First-principles data

crystal; functional; result
Σ3(112) twin boundary in Ir with N occupying interstitial position 1; r2SCAN (our DFT code, on a learned potential's structure); specific grain boundary resistance 0.568 fΩ m²
Si¹⁺–O–Si⁴⁺ pathway for silicon migration (across 28, Si–O–Si angle of 150°) in model A of the interface between (110) silicon and SiO2 at +1.7% strain; HSE06 (VASP, on a learned potential's structure, mesh: 2); hop reaction energy (E_FS − E_IS) 1.14 eV